Simulation summary

When ordered RuSn0.5Ge0.5 (space group P4/mmm) is calculated with r2SCAN, the formation energy is -0.11 eV per atom.